Simulation summary

Task: estimate the HISS result for a zinc vacancy complexed with substitutional aluminum on the zinc site (V_Zn–Al_Zn) in IGZO (P2/m, no. 10) (no cation disorder, net spin moment per supercell 1 μB in charge state +2 and 0 μB in charge state +1) (remark: one charge is never the lowest (negative U); such values missed their lab check).
Answer: reorganisation energy λ for q = +2, starting at the q = +1 equilibrium geometry 1.57 eV, Huang-Rhys parameter for charge state +2, from the relaxed geometry of charge state +1 42, effective mode energy in charge state +2, one-dimensional +2/+1 configuration coordinate 34 meV, reorganisation energy λ for q = +1, starting at the q = +2 equilibrium geometry 1.71 eV, Huang-Rhys parameter for charge state +1, from the relaxed geometry of charge state +2 43 and effective mode energy in charge state +1, one-dimensional +2/+1 configuration coordinate 37 meV

Task: estimate the DFT-HSE06 result for a gallium vacancy complexed with substitutional zinc on the gallium site (V_Ga–Zn_Ga) in gallium nitride (net magnetization 0 μB (q = 0), 1 μB (q = -1), metastable geometry for q = -1) (remark: the same atoms are lower as another defect; such values missed their lab check).
Answer: reorganisation energy λ for q = 0, starting at the q = -1 equilibrium geometry 0.99 eV, Huang-Rhys parameter for charge state 0, from the relaxed geometry of charge state -1 22, effective mode energy in charge state 0, one-dimensional 0/-1 configuration coordinate 41 meV, reorganisation energy λ for q = -1, starting at the q = 0 equilibrium geometry 0.98 eV, Huang-Rhys parameter for charge state -1, from the relaxed geometry of charge state 0 24 and effective mode energy in charge state -1, one-dimensional 0/-1 configuration coordinate 38 meV

Q: What does DFT-HSE06 give for hydrogen in an interstitial position complexed with an oxygen vacancy (Hᵢ–V_O) in monoclinic hafnium oxide (O site with 3 Hf ligands, mean bond length 2.08 Å, net spin moment 0 μB when the charge is +3 and 1 μB when it is +2) (remark: one charge is never the lowest (negative U); the pair isn't bound at some charges; such values missed their lab check)?
A: The reorganisation energy λ for q = +3, starting at the q = +2 equilibrium geometry is 1.27 eV, the Huang-Rhys parameter for charge state +3, from the relaxed geometry of charge state +2 is 43, the effective mode energy in charge state +3, one-dimensional +3/+2 configuration coordinate is 25 meV, the reorganisation energy λ for q = +2, starting at the q = +3 equilibrium geometry is 1.26 eV, the Huang-Rhys parameter for charge state +2, from the relaxed geometry of charge state +3 is 42 and the effective mode energy in charge state +2, one-dimensional +3/+2 configuration coordinate is 26 meV.

Task: estimate the DFT-r2SCAN result for interstitial C in monoclinic ZrO2 (P21/c) (net spin 1 μB at charge +3 and 0 μB at charge +2, in a metastable form at charge +3) (remark: one charge is never the lowest (negative U); from an extrapolated curve; such values missed their lab check).
Answer: reorganisation energy λ for q = +3, starting at the q = +2 equilibrium geometry 1.02 eV and Huang-Rhys parameter for charge state +3, from the relaxed geometry of charge state +2 22

Q: What does DFT-HSE06 give for substitutional nitrogen on the oxygen site (N_O) in hexagonal lanthanum oxide (P3̄m1, no. 164) (net magnetization 0 μB (q = +1), 1 μB (q = 0), metastable geometry for q = +1) (remark: one charge is never the lowest (negative U); a lower electronic state was found; such values missed their lab check)?
A: The reorganisation energy λ for q = +1, starting at the q = 0 equilibrium geometry is 0.65 eV, the Huang-Rhys parameter for charge state +1, from the relaxed geometry of charge state 0 is 22, the effective mode energy in charge state +1, one-dimensional +1/0 configuration coordinate is 20 meV, the reorganisation energy λ for q = 0, starting at the q = +1 equilibrium geometry is 0.77 eV, the Huang-Rhys parameter for charge state 0, from the relaxed geometry of charge state +1 is 26 and the effective mode energy in charge state 0, one-dimensional +1/0 configuration coordinate is 22 meV.

Task: estimate the DD-r2SCAN result for As on O's site in wurtzite ZnO (P63mc) (net spin 0 μB at charge +3 and 1 μB at charge +2) (remark: it has rearranged away from the named sites; the same atoms are lower as another defect; a lower electronic state was found; one charge is never the lowest (negative U); from an extrapolated curve; such values missed their lab check).
Answer: reorganisation energy λ for q = +2, starting at the q = +3 equilibrium geometry 1.97 eV

Q: What does HISS give for copper in an interstitial position complexed with substitutional boron on the silicon site (Cuᵢ–B_Si) in low quartz (silica) (spin state with total moment 0 μB for defect charge 0 and 1 μB for defect charge -1) (remark: one charge is never the lowest (negative U); such values missed their lab check)?
A: The reorganisation energy λ for q = 0, starting at the q = -1 equilibrium geometry is 3.25 eV, the Huang-Rhys parameter for charge state 0, from the relaxed geometry of charge state -1 is 84, the effective mode energy in charge state 0, one-dimensional 0/-1 configuration coordinate is 36 meV, the effective mode energy in charge state -1, one-dimensional 0/-1 configuration coordinate is 33 meV and the luminescence band width at 0 K for capture of a hole by the defect with charge -1 is 0.76 eV.

Task: estimate the r2SCAN+rVV10 with HSE06 band edges result for Ce on B's site in h-BN (P63/mmc) (remark: not checked against measurements).
Answer: lattice relaxation energy for electron capture by the +1 charge state 0.42 eV, mean energy of the phonons coupled to electron capture by a center of charge +1 115 meV, lower-bound estimate of the Huang–Rhys parameter S for electron trapping in charge state +1 3.6 and classical activation energy for non-radiative electron capture by a centre of charge +1 3.91 eV

Q: What does HISS give for Ti on Sn's site in rutile SnO2 (P42/mnm) (net spin 1 μB at charge +1 and 0 μB at charge 0) (remark: from an extrapolated curve; such values missed their lab check)?
A: The reorganisation energy λ for q = +1, starting at the q = 0 equilibrium geometry is 1.43 eV and the Huang-Rhys parameter for charge state +1, from the relaxed geometry of charge state 0 is 41.

Q: What does DFT-HSE06 give for molybdenum in an interstitial position (Moᵢ) in sapphire (alumina) (spin state with total moment 1 μB for defect charge -1 and 0 μB for defect charge -2) (remark: one charge is never the lowest (negative U); such values missed their lab check)?
A: The reorganisation energy λ for q = -1, starting at the q = -2 equilibrium geometry is 1.08 eV, the Huang-Rhys parameter for charge state -1, from the relaxed geometry of charge state -2 is 15, the effective mode energy in charge state -1, one-dimensional -1/-2 configuration coordinate is 62 meV, the reorganisation energy λ for q = -2, starting at the q = -1 equilibrium geometry is 1.07 eV, the Huang-Rhys parameter for charge state -2, from the relaxed geometry of charge state -1 is 15 and the effective mode energy in charge state -2, one-dimensional -1/-2 configuration coordinate is 61 meV.

Q: What does HISS give for Ag on Ti's site in tetragonal SrTiO3 (I4/mcm) (net spin 0 μB at charge +1 and 1 μB at charge 0) (remark: the same atoms are lower as another defect; one charge is never the lowest (negative U); depends on the cell's size; may include a distortion of the host itself; such values missed their lab check)?
A: The reorganisation energy λ for q = +1, starting at the q = 0 equilibrium geometry is 1.14 eV, the Huang-Rhys parameter for charge state +1, from the relaxed geometry of charge state 0 is 23, the effective mode energy in charge state +1, one-dimensional +1/0 configuration coordinate is 43 meV, the reorganisation energy λ for q = 0, starting at the q = +1 equilibrium geometry is 1.28 eV, the Huang-Rhys parameter for charge state 0, from the relaxed geometry of charge state +1 is 25 and the effective mode energy in charge state 0, one-dimensional +1/0 configuration coordinate is 46 meV.

Task: estimate the HISS result for substitutional phosphorus on the silicon site (P_Si) in sinoite (disilicon dinitride oxide) (spin state with total moment 0 μB for defect charge -1 and 1 μB for defect charge -2) (remark: it has rearranged away from the named sites; one charge is never the lowest (negative U); such values missed their lab check).
Answer: reorganisation energy λ for q = -1, starting at the q = -2 equilibrium geometry 2.72 eV

Task: estimate the DD-r2SCAN result for a gallium vacancy complexed with substitutional sulfur on the arsenic site (V_Ga–S_As) in gallium arsenide (spin state with total moment 1 μB for defect charge -1 and 0 μB for defect charge -2) (remark: such values missed their lab check).
Answer: reorganisation energy λ for q = -1, starting at the q = -2 equilibrium geometry 0.12 eV, Huang-Rhys parameter for charge state -1, from the relaxed geometry of charge state -2 8.9, effective mode energy in charge state -1, one-dimensional -1/-2 configuration coordinate 13 meV, reorganisation energy λ for q = -2, starting at the q = -1 equilibrium geometry 0.15 eV, Huang-Rhys parameter for charge state -2, from the relaxed geometry of charge state -1 11 and effective mode energy in charge state -2, one-dimensional -1/-2 configuration coordinate 14 meV

Task: estimate the DD-r2SCAN result for an arsenic antisite on the gallium site (As_Ga) in CuAu-I ordered InGaAs₂ (P4̄m2, no. 115) (spin state with total moment 1 μB for defect charge +1 and 0 μB for defect charge 0) (remark: such values missed their lab check).
Answer: reorganisation energy λ for q = +1, starting at the q = 0 equilibrium geometry 0.12 eV, Huang-Rhys parameter for charge state +1, from the relaxed geometry of charge state 0 8.1, effective mode energy in charge state +1, one-dimensional +1/0 configuration coordinate 14 meV, reorganisation energy λ for q = 0, starting at the q = +1 equilibrium geometry 0.12 eV, Huang-Rhys parameter for charge state 0, from the relaxed geometry of charge state +1 7.8 and effective mode energy in charge state 0, one-dimensional +1/0 configuration coordinate 14 meV

Q: What does DD-r2SCAN give for a substitutional tungsten dopant (W_C) in carbon (Fd3̄m, no. 227) (net magnetization 1 μB (q = -1), 0 μB (q = -2), metastable geometry for q = -1) (remark: such values missed their lab check)?
A: The reorganisation energy λ for q = -1, starting at the q = -2 equilibrium geometry is 0.34 eV, the Huang-Rhys parameter for charge state -1, from the relaxed geometry of charge state -2 is 10, the effective mode energy in charge state -1, one-dimensional -1/-2 configuration coordinate is 33 meV, the reorganisation energy λ for q = -2, starting at the q = -1 equilibrium geometry is 0.40 eV, the Huang-Rhys parameter for charge state -2, from the relaxed geometry of charge state -1 is 12 and the effective mode energy in charge state -2, one-dimensional -1/-2 configuration coordinate is 35 meV.

Q: What does DD-RSH-CAM give for a substitutional calcium dopant (Ca_Si) in silicon (remark: a charge may not be stable; not converged with the cell's size; unreliable, as a larger cell changes the relaxation energy greatly)?
A: The lattice relaxation energy for hole capture by the -1 charge state is 0.20 eV and the ⟨ħω⟩ (h⁺ capture, initial q = -1) is 28 meV.

Q: What does DFT-HSE06 give for Mg on Cu's site in Cu2O (Pn-3m) (net spin 0 μB at charge +1 and 1 μB at charge 0) (remark: it has rearranged away from the named sites; such values missed their lab check)?
A: The reorganisation energy λ for q = +1, starting at the q = 0 equilibrium geometry is 0.17 eV, the Huang-Rhys parameter for charge state +1, from the relaxed geometry of charge state 0 is 11, the effective mode energy in charge state +1, one-dimensional +1/0 configuration coordinate is 13 meV, the reorganisation energy λ for q = 0, starting at the q = +1 equilibrium geometry is 0.13 eV, the Huang-Rhys parameter for charge state 0, from the relaxed geometry of charge state +1 is 8.6 and the effective mode energy in charge state 0, one-dimensional +1/0 configuration coordinate is 11 meV.

Q: What does DFT-HSE06 give for B on Ge's site in α-quartz GeO2 (P3121) (net spin 2 μB at charge +1 and 1 μB at charge 0, in a metastable form at charge +1) (remark: the same atoms are lower as another defect; from an extrapolated curve; such values missed their lab check)?
A: The reorganisation energy λ for q = +1, starting at the q = 0 equilibrium geometry is 1.03 eV and the Huang-Rhys parameter for charge state +1, from the relaxed geometry of charge state 0 is 29.

Q: What does DFT-HSE06 give for Mn on Si's site in 3C-SiC (F-43m) (net spin 3 μB at charge 0 and 4 μB at charge -1) (remark: such values missed their lab check)?
A: The reorganisation energy λ for q = 0, starting at the q = -1 equilibrium geometry is 0.33 eV, the Huang-Rhys parameter for charge state 0, from the relaxed geometry of charge state -1 is 5.0, the effective mode energy in charge state 0, one-dimensional 0/-1 configuration coordinate is 58 meV, the reorganisation energy λ for q = -1, starting at the q = 0 equilibrium geometry is 0.37 eV, the Huang-Rhys parameter for charge state -1, from the relaxed geometry of charge state 0 is 5.4 and the effective mode energy in charge state -1, one-dimensional 0/-1 configuration coordinate is 61 meV.

Task: estimate the HISS result for substitutional antimony on the aluminum site (Sb_Al) in rhombohedral lanthanum aluminate (spin state with total moment 0 μB for defect charge +2 and 1 μB for defect charge +1) (remark: one charge is never the lowest (negative U); such values missed their lab check).
Answer: reorganisation energy λ for q = +2, starting at the q = +1 equilibrium geometry 1.81 eV, Huang-Rhys parameter for charge state +2, from the relaxed geometry of charge state +1 25, effective mode energy in charge state +2, one-dimensional +2/+1 configuration coordinate 72 meV, effective mode energy in charge state +1, one-dimensional +2/+1 configuration coordinate 68 meV and luminescence band width at 0 K for capture of a hole by the defect with charge +1 0.81 eV

Task: estimate the DFT-HSE06 result for an indium vacancy complexed with substitutional tin on the indium site (V_In–Sn_In) in cubic indium oxide (6-fold O-coordinated In site (mean distance 2.18 Å) and 6-fold O-coordinated In site (mean distance 2.19 Å), total magnetic moment 1 μB for q = +1 and 0 μB for q = 0) (remark: one charge is never the lowest (negative U); a lower electronic state was found; such values missed their lab check).
Answer: reorganisation energy λ for q = +1, starting at the q = 0 equilibrium geometry 1.42 eV, Huang-Rhys parameter for charge state +1, from the relaxed geometry of charge state 0 42, effective mode energy in charge state +1, one-dimensional +1/0 configuration coordinate 31 meV, reorganisation energy λ for q = 0, starting at the q = +1 equilibrium geometry 1.46 eV, Huang-Rhys parameter for charge state 0, from the relaxed geometry of charge state +1 44 and effective mode energy in charge state 0, one-dimensional +1/0 configuration coordinate 30 meV

Task: estimate the DFT-r2SCAN result for Ir on Al's site in wurtzite AlN (P63mc) (net spin 0 μB at charge +2 and 1 μB at charge +1) (remark: such values missed their lab check).
Answer: reorganisation energy λ for q = +2, starting at the q = +1 equilibrium geometry 0.68 eV, Huang-Rhys parameter for charge state +2, from the relaxed geometry of charge state +1 12, effective mode energy in charge state +2, one-dimensional +2/+1 configuration coordinate 47 meV, reorganisation energy λ for q = +1, starting at the q = +2 equilibrium geometry 0.72 eV, Huang-Rhys parameter for charge state +1, from the relaxed geometry of charge state +2 13 and effective mode energy in charge state +1, one-dimensional +2/+1 configuration coordinate 48 meV

Task: estimate the HISS result for a nitrogen vacancy complexed with substitutional oxygen on the nitrogen site (V_N–O_N) in beta-silicon nitride (P6₃/m, no. 176) (at N sites with 3 Si neighbors (average 1.73 Å) and 3 Si neighbors (average 1.74 Å), spin moment 0 μB in the 0 charge state and 1 μB in the -1 charge state, with the -1 charge state in a metastable structure) (remark: such values missed their lab check).
Answer: reorganisation energy λ for q = 0, starting at the q = -1 equilibrium geometry 1.08 eV, Huang-Rhys parameter for charge state 0, from the relaxed geometry of charge state -1 21, effective mode energy in charge state 0, one-dimensional 0/-1 configuration coordinate 45 meV, reorganisation energy λ for q = -1, starting at the q = 0 equilibrium geometry 0.98 eV, Huang-Rhys parameter for charge state -1, from the relaxed geometry of charge state 0 19 and effective mode energy in charge state -1, one-dimensional 0/-1 configuration coordinate 43 meV

Q: What does DD-r2SCAN give for Ge on Hf's site in HfZrO4 (Pc) (net spin 0 μB at charge 0 and 1 μB at charge -1) (remark: one charge is never the lowest (negative U); such values missed their lab check)?
A: The reorganisation energy λ for q = 0, starting at the q = -1 equilibrium geometry is 1.98 eV.

Task: estimate the HISS result for Ga on Ge's site next to Ga on Ge's site in diamond-cubic Ge (Fd-3m) (net spin 1 μB at charge -1 and 0 μB at charge -2) (remark: the pair isn't bound at some charges; from an extrapolated curve; such values missed their lab check).
Answer: reorganisation energy λ for q = -1, starting at the q = -2 equilibrium geometry 0.16 eV and Huang-Rhys parameter for charge state -1, from the relaxed geometry of charge state -2 9.1

Q: What does HISS give for a germanium divacancy (V_Ge–V_Ge) in zinc-blende SiGe (ordered compound, not a random alloy, M_tot(q = 0) = 0 μB, M_tot(q = -1) = 1 μB) (remark: the same atoms are lower as another defect; the spin is unsure; may be a broken-symmetry spin state; such values missed their lab check)?
A: The reorganisation energy λ for q = 0, starting at the q = -1 equilibrium geometry is 0.24 eV, the Huang-Rhys parameter for charge state 0, from the relaxed geometry of charge state -1 is 13, the effective mode energy in charge state 0, one-dimensional 0/-1 configuration coordinate is 19 meV, the reorganisation energy λ for q = -1, starting at the q = 0 equilibrium geometry is 0.27 eV, the Huang-Rhys parameter for charge state -1, from the relaxed geometry of charge state 0 is 13 and the effective mode energy in charge state -1, one-dimensional 0/-1 configuration coordinate is 21 meV.

Task: estimate the DD-r2SCAN result for substitutional nickel on the gallium site (Ni_Ga) in gallium phosphide (spin state with total moment 3 μB for defect charge 0 and 2 μB for defect charge -1) (remark: such values missed their lab check).
Answer: reorganisation energy λ for q = 0, starting at the q = -1 equilibrium geometry 0.16 eV, Huang-Rhys parameter for charge state 0, from the relaxed geometry of charge state -1 7.8, effective mode energy in charge state 0, one-dimensional 0/-1 configuration coordinate 19 meV, reorganisation energy λ for q = -1, starting at the q = 0 equilibrium geometry 0.17 eV, Huang-Rhys parameter for charge state -1, from the relaxed geometry of charge state 0 8.1 and effective mode energy in charge state -1, one-dimensional 0/-1 configuration coordinate 20 meV

Q: What does DD-r2SCAN give for substitutional hafnium on the yttrium site (Hf_Y) in cubic yttrium oxide (6-fold O-coordinated Y site, mean distance 2.28 Å, total magnetic moment 0 μB for q = +1 and 1 μB for q = 0, metastable configuration for q = +1) (remark: from an extrapolated curve; such values missed their lab check)?
A: The reorganisation energy λ for q = 0, starting at the q = +1 equilibrium geometry is 1.38 eV and the Huang-Rhys parameter for charge state 0, from the relaxed geometry of charge state +1 is 36.